crystal  space group  case  method  remark  result
AgCaZn2  R-3m, rhombohedral  -  PBEsol  -  K_0 47 GPa
InAlN2  P3m1  -  vdW-DF-cx  -  CBM effective mass 0.16 m₀
ordered Cs0.5K0.25Rb0.25CaSb  I4mm, tetragonal  -  vdW-DF-cx  -  cell volume per atom 41 Å³ per atom
Hg4MgSeTe5Zn  Cm, monoclinic  -  PBEsol  -  K_0 43 GPa
AsGa4In2N4Sb  C2, monoclinic  -  r2SCAN  doubtful: the cell and its end members may not have kept one structure  E_mix (ref. InGa2N2As and InGa2N2Sb, both Imm2) 17.00 meV per atom
AuNaP2  Cm, monoclinic  -  PBEsol  doubtful  frequency of the lowest Γ-point optical mode (negative values denote imaginary frequencies) 96.40 1/cm
AlBaMgZn  F-43m, cubic  under an applied pressure of 1.5 GPa  LDA  -  frequency of the lowest Γ-point optical mode (negative values denote imaginary frequencies) 96.21 1/cm
PdB  P-3m1  -  HSE06  -  calculated band-gap energy 0.0 eV
Hf2N2Se  P6_3/mmc, hexagonal  +0.75% (0001) biaxial strain  HSE06  without LO-TO splitting  ω_max(Γ) 665 1/cm
F6InMg  Fm-3m, cubic  -  PBEsol  -  electronic DOS in a window of about ±0.2 eV centered on the Fermi energy 1.288 states/eV per atom; G_Hill 22.02 GPa; Hill-averaged Young's modulus 59.65 GPa; C11 158.1 GPa; C12 23.46 GPa; C44 7.98 GPa
AlLiSe2  I-42d, tetragonal  -  r2SCAN  without LO-TO splitting  ω_max(Γ) 383 1/cm
O4Ra3Sr3Te2  P-1, triclinic  -  r2SCAN  doubtful  reciprocal of the direction-averaged inverse hole effective mass 0.749 m₀
Pb7S8Sn  P4/mmm, tetragonal  -  PBEsol  -  frequency of the lowest Γ-point optical mode (negative values denote imaginary frequencies) -78.63 1/cm
Ca3F2Sn  Cmcm, orthorhombic  +1.6% equibiaxial strain in (001), other strain components zero  PBE0+SOC  -  calculated band-gap energy 2.0 eV
As2B5P2Sb  R3m, rhombohedral  -  HSE06  -  ΔE_f -0.1 eV per atom
Cu4ScTiZr6  I4mm, tetragonal  +2.4% equibiaxial strain in (001), other strain components zero  SevenNet-l3i5 (machine-learned potential)  -  frequency of the lowest Γ-point optical mode (negative values denote imaginary frequencies) 39.09 1/cm